DFT results

a Si vacancy near the interface of HfO2/SiO2 on Si0.75Ge0.25(001) strained to Si, 1.6 Å into the Si0.75Ge0.25 from interface 4, the lower (001) face of Si0.75Ge0.25 against SiO2, at a site bonded to 4 Si / HSE06 hybrid DFT (remark: one site in one model; one charge is only metastable; includes a wider rearrangement of the stack; this method missed its lab check) / vertical CTL from q = -1 to q = -2 with respect to the Si0.75Ge0.25 VBM 1.06 eV / relaxation energy after the vertical transition from charge -1 to -2 0.14 eV / vertical CTL from q = -2 to q = -1 with respect to the Si0.75Ge0.25 VBM 0.72 eV / relaxation energy after the vertical transition from charge -2 to -1 0.21 eV / configuration-coordinate difference ΔQ between the -1 and -2 charge states 3.1 amu^½ Å
(001)-oriented polar orthorhombic Hf0.5Zr0.5O2 (space group Pca2_1) between short-circuited (110)-oriented tungsten electrodes, 8 cation planes thick, ordered alloy, bcc W strained to fit the film, abrupt single-domain model, polarization counted from cubic fluorite, with V in place of all the outermost cations and 1/2 O added for each outermost cation at its top interface, polarized toward the top interface, at the interface that the polarization points away from / r2SCAN+rVV10 (remark: not checked against measurements) / areal density of Zr(film)–W(electrode) contacts 13.9 per nm² / shortest Zr(film)–W(electrode) distance 2.96 angstrom / mean interfacial bond length between film Zr and electrode W 3.43 angstrom
O vacancy near the interface of a-SiO2 on ML MoS2, d = 4.0 Å from interface 2 into a-SiO2, local coordination 2 × Si / HSE06+D3(BJ) (remark: one site in one model; shallow levels aren't counted) / thermodynamically stable charge state over the entire 1L-MoS2 band gap 0.00 e
reaction Ir(C2H4)2(acac)* → Ir(C2H4)(acac)* + C2H4* on Ir(211) precovered with 7.7 NH per nm², 1.82 nm² cell, acac: acetylacetonate / rev-vdW-DF2 (remark: this method missed its lab check on clean surfaces' barriers; the barrier may be far too high, as the path may not begin at the reactant's lowest pose; it binds differently on the clean surface; the clean surface's value is doubtful) / ΔEa,app (covered − clean), with gas-phase reference states 2.23 eV
monoclinic HfO2 (P21/c), Sc on Hf's site next to a vacancy of O, charge +1, on the O site with 3 Hf at 2.04 to 2.14 Å / r2SCAN meta-GGA (remark: such values missed their lab check, which had only other elements; the frozen core may make Hf's shifts 10 to 20% too large) / Hf 4f XPS binding energy shift from the pristine host (initial-state approximation, one atom 2.8 Å away from the defect center) 0.26 eV / Hf 4f XPS binding energy shift from the pristine host (initial-state approximation, one atom 3.3 Å away from the defect center) 0.38 eV / Hf 4f XPS binding energy shift from the pristine host (initial-state approximation, one atom 3.8 Å away from the defect center) 0.29 eV / Hf 4f XPS binding energy shift from the pristine host (initial-state approximation, one atom 4.3 Å away from the defect center) 0.03 eV / Hf 4f XPS binding energy shift from the pristine host (initial-state approximation, one atom 5.3 Å away from the defect center) 0.45 eV
Pd segregant at the Ti-terminated Mo(110)/TiN(111) coincidence interface, A = 0.98 nm² per solute, coincidence lattice of 14:13 surface meshes, azimuthal rotation 0.8°, TiN strained by 0.2% and -2.7% / r2SCAN meta-GGA (remark: this method missed its lab check; an idealized interface, with no sites tried inside the TiN) / Δ(2γ_int) per solute atom in the Rice-Wang model, solute on the TiN fracture surface (negative = embrittling) -0.82 eV / areal change in work of separation caused by the solute (negative if embrittling), solute on the TiN fracture surface -0.13 J/m2
the reaction SiCl4* → SiCl3* + Cl* on Si-terminated MnP-type RhSi(011) (axes b < a < c) precovered with 10.1 F per nm², 1.58 nm² cell / optB88-vdW//rev-vdW-DF2 (remark: the same calculation in rev-vdW-DF2 missed its lab check on clean surfaces' barriers; the surface itself rearranges; the layer rearranges into a lower form than its reference; the layer has a lower arrangement that the search missed; the saddle has no imaginary mode on a rigid slab; counts from the reactant's rearranged layer; the top may be too high, as its layer is in a higher form than the reactant's; may include a further rebuilding of the surface; the saddle is mainly another motion than the bond's breaking) / energy barrier for the surface reaction from the adsorbed initial state 2.06 eV
amorphous In-Ga mixed oxide with a molar In-to-Ga ratio of 1:2, O atom (bonded to 1 In and 2 Ga; 3.99 Å from the defect) (the lower in coupling of 2 such) at an O vacancy holding two H (charge 0; as two H on metals; the missing O was bonded to 3 Ga; nearest metals Ga at 1.9 Å, Ga at 2.3 Å, Ga at 2.4 Å, Ga at 2.9 Å and Ga at 3.0 Å) / HSE06 on r2SCAN geometries (remark: such values missed their lab check; a learned potential made the glass) / oxygen-17 quadrupolar coupling C_Q 5.29 MHz
amorphous In-Ga-Zn oxide (In:Ga:Zn = 1:3:6), Ga atom (neighbours O at 1.88, 1.90 and 1.90 Å; H at 2.13 Å; nearest metal Zn at 2.72 Å; 1.7 Å from the defect) with the most spin in its sphere at an O vacancy with one H 2.3 Å away (charge 0; as H on metal; the missing O was bonded to 1 Ga and 2 Zn; the metals nearest to the vacant site are Ga at 1.7 Å, Zn at 1.8 Å, Zn at 2.2 Å, Zn at 2.6 Å and Ga at 3.2 Å) / HSE06 on r2SCAN geometries (remark: not checked against measurements; a learned potential made the glass; this method's Ga and In couplings were 30 to 70% too small in two measured radicals; the isotropic part lacks core polarization; this form is never the stable one in HSE06) / ⁶⁹Ga Fermi-contact hyperfine constant 2340 MHz / principal value of A(⁶⁹Ga) with the smallest magnitude 2273 MHz / principal ⁶⁹Ga hyperfine coupling constant of intermediate magnitude 2274 MHz / largest-magnitude principal value of the ⁶⁹Ga hyperfine tensor 2474 MHz
MgZn7Se8 (F-43m), As on Zn's site, an ordered alloy, on the 4b site with 4 Se neighbours at a mean 2.47 Å / DD-RSH-CAM / lowest thermodynamically stable charge state -1 e
α-Ga2O3 (R-3c) with Ge on 3.12% of the Ga sites (1.3×10²¹ cm⁻³), periodic array of neutral dopants, at the undoped r2SCAN lattice, no spin-orbit coupling / TASK on r2SCAN geometries (remark: not checked against measurements) / number of conduction-band electrons per donor 1
zinc-blende CdS (F-43m), K on Cd's site, with the pure elements as reservoirs / rev-vdW-DF2 with HSE06 band edges (remark: not checked against measurements) / defect formation energy E^f for a mid-gap Fermi level 0.76 eV / most stable charge state with the Fermi level at midgap -1 e
TiAl (titanium aluminide) (P4/mmm, No. 123), free-standing [100] nanowire (d = 0.56 nm), indices of the four-atom cell, 6 atoms per repeat, Al3Ti3 / PBEsol on rescaled r2SCAN geometries (remark: functionals differ widely on its moments) / largest local magnetic moment on any atom 0.48 μ_B / min. on-site moment μ_min (negative if antiparallel to μ_max) -0.02 μ_B / net magnetic moment per 6-atom cell (sum of atomic moments) 1.03 μ_B
vacancy-compensated Sr-doped Hf0.25Zr0.75O2 (monoclinic, P21/c) with 6.25% Sr on cation sites and 3.12% vacancies on O sites, σ = 0, single SQS configuration, Zr23Hf7Sr2O62 / r2SCAN+rVV10 / monoclinic angle β 98.7 degrees / volume per cation 35.23 Å3
ZnS(110) (B3 structure) with a partially dissociated H2S layer (1:1 with surface Zn, one-third present as SH + H), band of the umbrella of CH3 bonded to Si (3 modes per cell) at the reacting site after the step S-H* + SiMe3(NMe2) → S-SiMe3* + HNMe2, 1.2 nm² per periodic cell / r2SCAN+rVV10 (remark: the product may have lower forms) / intensity-weighted harmonic frequency ΣI_iω_i/ΣI_i 1263 cm⁻¹ / harmonic frequency with H replaced by D 1005 cm⁻¹
amorphous In-Ga mixed oxide with a molar In-to-Ga ratio of 3:1, In atom (bonded to 6 O; 3.80 Å from the defect) at an O vacancy with one H 2.3 Å away (charge -1; as H on metal; the missing O was bonded to 3 In; the metals nearest to the vacant site are In at 1.3 Å, In at 2.0 Å, In at 2.5 Å, In at 3.7 Å and In at 3.8 Å) / HSE06 on r2SCAN geometries (remark: such values missed their lab check, which had only other elements; a learned potential made the glass; the structure isn't a minimum in HSE06; it may ionize in a larger cell; metals trap two of the electrons, and in HSE06 such forms are almost never as stable as charge +1) / nuclear quadrupole interaction constant C_Q(¹¹⁵In) 169 MHz